First-principles data

| crystal | space group | case | functional | remark | result |
|---|---|---|---|---|---|
| tetragonal Ga2Al3Bi5 | I-4m2 | - | PET-OMat-S+D3(BJ) (machine-learned potential) | - | wavenumber of the lowest-lying optical phonon at the Brillouin zone centre (negative if imaginary) 28.40 1/cm |
| rhombohedral InSc2AlSb4 | R3m | with the lattice vectors of InGa2AlSb4 | HISS | - | calculated band-gap energy 1.19 eV |
| triclinic GaBrI2 | P-1 | 4 GPa | SevenNet-0+D3(BJ) (machine-learned potential) | - | volume 30.5 Å3/atom |
| monoclinic InAl4P5 | Cm | - | PBEsol+D3(BJ) | - | calculated band-gap energy 1.37 eV |
| BaPtCdSn2 | Imm2 | - | r2SCAN+SOC | doubtful: it includes the strain energy of another functional's geometry | heat of formation -0.64 eV per atom |
| hexagonal BaZnOPo | P6_3mc | - | r2SCAN+rVV10 | - | heat of formation -1.72 eV per atom |
| tetragonal Cs2CaH2F2 | I4/mmm | 2 GPa | optB88-vdW | without LO-TO splitting | highest-frequency Γ mode without LO–TO splitting 1042 1/cm |
| orthorhombic Zr2TaRu6In3 | Cmmm | - | N12 | - | volume 16.4 Å3/atom |